DFT results

PBEsol gives Sr2ReCdO6 (Fm-3m) a bulk modulus K of 139 GPa.
PBEsol gives TiPd2Au4 (C2/m) a heat of formation of -0.3 eV/atom.
HSE06 gives Al5SiS4 (I4/m) (at 4 GPa) a density of states within about 0.2 eV of the Fermi energy of 0.217 states/eV per atom.
r²SCAN+D3(BJ) gives Rn (P63/mmc) a V/N of 66 Å^3/atom.